Computed values

PBEsol gives monoclinic HfTiSi4 (No. 12) a mean bond length at the Hf site for 10-fold coordination of 2.727 Å.